Calculated properties

| formula | space group | system | method | remark | result | observed |
|---|---|---|---|---|---|---|
| isolated system of one neutral oxygen atom and one neutral thallium atom | - | for the lowest state found, signed by the polarity of the thallium end | scalar-relativistic r2SCAN | - | dipole moment at a separation of 0.5 Å 3.25 D; dipole moment at a separation of 0.6 Å 2.86 D; dipole moment at a separation of 0.7 Å 2.86 D; dipole moment at a separation of 0.8 Å -1.36 D; dipole moment at a separation of 0.9 Å -1.21 D; dipole moment at a separation of 1 Å -0.85 D | - |
| an adlayer of CHC on Al-terminated θ-CuAl2(001) | - | 1.46 nm² cell | optB88-vdW//rev-vdW-DF2 | not checked against measurements | integral formation energy per adsorbate at 0.7 nm⁻², CH4(g)/H2(g) references 3.21 eV | - |
| underdense amorphous InGaZnO4 of density 5.24 g/cm³ | - | Zn atom (bonded to 4 O; 3.10 Å from the defect) at interstitial H (charge -1; as a hydroxyl; nearest metals Zn at 2.5 Å, In at 2.7 Å, In at 2.7 Å, Zn at 3.1 Å and In at 3.3 Å) | r²SCAN | such values missed their lab check; a learned potential made the glass; it may ionize in a larger cell; metals trap two of the electrons, and in HSE06 such forms are almost never as stable as charge +1; includes a lasting rearrangement of the glass | ⁶⁷Zn quadrupolar coupling constant C_Q 22.2 MHz; electric-field-gradient (EFG) asymmetry η 0.12 | - |
| zincblende silicon carbide | - | defect pair of a Si-site vacancy and an O substitutional on C, 3C polytype, charge 0, spin 1, about C3v symmetry, nucleus: Si with 4 C at 1.88 to 1.89 Å, 4.65 Å from the atom with the most spin, mean of 3 alike | DD-PBE0 on HSE06 geometries | the isotropic part lacks core polarization | isotropic ²⁹Si hyperfine parameter A_iso -1.45 MHz; axial spin-dipolar term b of the ²⁹Si A-tensor (A∥ = a_iso + 2b) -0.35 MHz | - |
| amorphous MoO3 with 4.1 OH per nm² (a model of molybdenum's native oxide) | - | reaction Ru(tmm)(CO)3 → Ru(tmm)(CO)2* + CO (Ru(tmm)(CO)3 = tricarbonyl(trimethylenemethane)ruthenium), 1.46 nm² cell | HSE06-D3(BJ)//r2SCAN+rVV10 | r2SCAN+rVV10 missed its lab check on barriers; a lower path may exist; its electronic state is in doubt; may be too low, as electrons probably enter the slab's coarsely sampled conduction band; one patch of a glass that a learned potential made | activation energy from the adsorbed state 2.04 eV; ΔETS (vs. separated reactants) 1.32 eV | - |
| indium phosphide | - | Mn substitutional on In | r2SCAN+rVV10 with HSE06 band edges | less sure for a partly filled d or f shell; this method missed its lab check | trap level Et − Ev (0/-1) 0.26 eV; trap depth Ec − Et (0/-1) 1.16 eV | InP (F-43m): defect level above the valence band 0.21 eV (for Mn, acceptor, isolated substitutional, temperature-dependent resistivity and Hall), defect level above the valence band 0.2 eV (for Mn, single acceptor (0/-)) |
| reaction Ru(cymene)(chd)* → Ru(chd)* + cymene* on Ru(0001) precovered with 0.6 cymene per nm² | - | 1.59 nm² cell, chd: 1,3-cyclohexadiene, cymene: p-cymene | r2SCAN+rVV10//rev-vdW-DF2 | the same calculation in rev-vdW-DF2 missed its lab check on clean surfaces' barriers; the barrier may be too high, as the path starts above the reactants' lowest state; the clean surface's value is doubtful | coverage-induced shift of the transition-state energy from its clean-surface value, both relative to the gas phase 0.31 eV | - |
| Pd8Al21 | I41/a | - | rev-vdW-DF2 | - | maximum phonon frequency without LO-TO splitting 377 cm^-1; zero-point vibrational energy 0.038 eV atom⁻¹; molar vibrational entropy at 298 K (per mole of formula units) 833.5 J/(mol K) | - |
| dissociation of gaseous VO(OH) into VO and OH | - | - | B2GP-PLYP-D3(BJ)//ωB97X-D3(BJ) | not checked against measurements | BDE at 0 K 4.46 eV | - |
| bare, unpassivated (100) TiN | - | surface Ti atom (bonded to 5 N, and to O of the adsorbate; 0.2 Å above the adsorbate-free surface's top heavy atom) beside intact adsorbed OH, areal coverage of 0.86 per square nanometer | PBEsol ΔSCF on r2SCAN+rVV10 geometries | its lab check passed, but had no case like this; its calibration, in a metal, may not carry over | Ti 2p3/2 XPS peak position on a Fermi-referenced binding-energy scale calibrated with one measured line 455.49 eV | - |
| Ru interstitial in a-Y2Si2O7 | - | q = 0, average of the lowest-energy sites of the cells | r²SCAN | not checked against measurements; a learned potential made the glass | heat of solution relative to bulk Ru 3.87 eV; formation energy with μ_Ru set to the energy of an isolated Ru atom -2.40 eV | - |
| AlN(0001) with 0.75 ML NH2 and 0.25 ML NH3 together capping every top Al atom | - | C atom (in C4HF5; bonded to 2 F and C, and to N of the surface) of reacted hexafluorobutadiene (split into C4HF5 (with H from the slab, on N) and F (with no bond to the surface)), areal coverage of 1.00 per square nanometer | HSE06 ΔSCF on r2SCAN+rVV10 geometries | its lab check passed, but had no case like this; the slab has an unscreened polarization field; the slab's own field lowers the top's lines by roughly 0.55 eV against the substrate's; other products may be lower | EB(C 1s) (adsorbate-free surface E_vac = 0, calibrated to one experimental line) 294.08 eV | - |
| low-cristobalite SiO2(101) (single-silanol coverage: 4.9 nm⁻²) | - | gain peak (mostly the torsion of OH bonded to Si) in the infrared difference spectrum (after less before, reacting groups only, field normal to the surface, 20 cm-1 line width) of the step O-H* + SiMe2(NMe2)2 → O-SiMe2(NMe2)* + HNMe2, A_cell = 1.6 nm² | r2SCAN+rVV10 | not checked against measurements; the product may have lower forms | increase in IIR per cell, reported as one line of the same peak amplitude 13 km/mol | - |
| gaseous GeMe2Cl | - | name: chlorodimethylgermanium | ωB97M-V without VV10//ωB97X-D3(BJ) | not checked against measurements | electronic contribution to the mean static polarizability 11.1 Å³ | - |
| gas-phase dissociative electron attachment e⁻ + SiMe3(nBu) → SiMe3 + nBu⁻ | - | - | PBE0-D3(BJ)//ωB97X-D3(BJ) | not checked against measurements | thermodynamic threshold (T = 0 K) 3.79 eV | - |
| gaseous RuO2I | - | name: iododioxoruthenium | B2GP-PLYP-D3(BJ)//ωB97X-D3(BJ) | not checked against measurements; probably a little low, as the bonds to iodine come out too short | electron affinity at the fixed neutral geometry 2.91 eV; vertical detachment energy of the anion 3.14 eV | - |
| amorphous mixed oxide of indium, gallium and zinc in the atomic proportions 1:1:4 | - | Ga atom (bonded to 4 O; 3.51 Å from the defect) at interstitial H (charge +1; as a hydroxyl; nearest metals Zn at 2.3 Å, Ga at 2.4 Å, Ga at 2.7 Å, Zn at 2.8 Å and Zn at 3.2 Å) | HSE06 on r2SCAN geometries | such values missed their lab check; a learned potential made the glass; includes a lasting rearrangement of the glass | ⁷¹Ga C_Q -14.2 MHz | - |
| a-In-Ga-O (cation ratio In:Ga = 3:1) | - | O atom (bonded to 2 In and 1 Ga; 3.48 Å from the defect) at interstitial H (charge -1; as a hydroxyl; nearest metals Ga at 2.5 Å, Ga at 2.5 Å, In at 2.5 Å, In at 2.6 Å and In at 2.7 Å) | r²SCAN | such values missed their lab check; a learned potential made the glass; metals trap two of the electrons, and in HSE06 such forms are almost never as stable as charge +1 | oxygen-17 quadrupolar coupling C_Q 4.60 MHz; electric-field-gradient (EFG) asymmetry η 0.71 | - |
| CrGa4 | Im-3m | - | r²SCAN | - | unit-cell edge length a 5.600 Å | a = 5.64 Å (PtHg4 type) |
| Pd on Ta(100) in pseudomorphic registry | - | - | PBEsol | the same calculation in r2SCAN+rVV10 missed its lab check on wetting | formation energy per atom of monolayer 1 relative to the unstrained bulk metal (negative = wetting) -1.38 eV; formation energy per atom of monolayer 2 relative to the unstrained bulk metal -0.27 eV; formation energy per atom of monolayer 3 relative to the unstrained bulk metal 0.21 eV; surface energy change Δγ at 1 ML, with the film metal referenced to its bulk -2.05 J m⁻²; Eb(1 ML) = (E_slab + N E_atom − EML/slab)/N 5.82 eV; energy per film atom to move the first monolayer from on top of the substrate to just below its top layer 1.63 eV | - |
| hydroxylated α-Al2O3(0001) with 15.3 bridging OH/nm² | - | reaction O-H* + Ti(OiPr)4 → O-Ti(OiPr)3* + iPrOH (first ligand exchange), lateral cell area of 1.37 nm² | HSE06-D3(BJ)//r2SCAN+rVV10 | r2SCAN+rVV10 missed its lab check on barriers | activation barrier relative to the adsorbed state 0.98 eV; relative energy of the transition state (zero = separated reactants) -0.79 eV; activation energy of the reverse reaction starting from the adsorbed products 1.17 eV; Ea,overall incl. desorption (largest energy increase from any state to a later one) 0.98 eV | - |
| O interstitial near the SiO2/Si3N4 interface | - | depth of 1.9 Å in amorphous SiO2 from interface 1, 2 Si neighbor(s) in charge state +2, 2 Si neighbor(s) in charge state -2 | HSE06 | one site in one model; includes a wider rearrangement of the stack; the defect moves or rebonds away from this site; not converged with the cell's size; this method missed its lab check | vertical charge transition level above the VBM of amorphous Si3N4 (charge +2 → +1) 1.58 eV; ionic relaxation energy in charge state +1 after a vertical transition from charge state +2 1.32 eV; vertical charge transition level above the VBM of amorphous Si3N4 (charge +1 → +2) -0.38 eV; ionic relaxation energy in charge state +2 after a vertical transition from charge state +1 0.63 eV; configuration-coordinate difference ΔQ between the +2 and +1 charge states 1.6 amu^½ Å | - |
| gaseous GeH2FCl | - | name: chlorofluorogermane | ωB97M-V//ωB97X-D3(BJ) | - | IE_v 11.81 eV | - |
| SiCl3N(C(CH3)(NCH(CH3)2))(CH(CH3)2) adsorbed on Si-terminated NiSi2(111) | - | - | rev-vdW-DF2 | this method missed its lab check; a lower, chelated state may have been missed | surface binding energy of the adsorbate, Eb (negative if bound) -0.35 eV; E_form relative to CH4, NH3, SiH4, HCl and H2 gases 3.37 eV | - |